{"compound": "(100)-oriented K4OI2 surface", "space_group": "I4/mmm, tetragonal", "system": "10.7 Å film", "method": "PBE", "electron affinity [eV]": 1.83}
{"compound": "ordered In0.2Ga0.4Al0.4N", "space_group": "Cm, monoclinic", "method": "PBE", "calculated widest gap near the Fermi level [eV]": 1.670, "calculated gap between filled and empty levels [eV]": 1.670}
{"compound": "(11-20)-oriented AgCrTe2 surface", "space_group": "R3m, rhombohedral", "system": "8.2 Å film", "method": "MACE-MPA-0 (machine-learned potential)", "surface energy [J/m2]": 0.33}
{"compound": "InMnO3", "space_group": "P6_3/mmc, hexagonal", "system": "neutral O vacancy (4-fold site), 30-atom cell", "method": "PBEsol", "remark": "not the ground state", "mean outward shift of the defect site's first shell of neighbours [Å]": -0.061, "largest shift of a host atom [Å]": 0.088}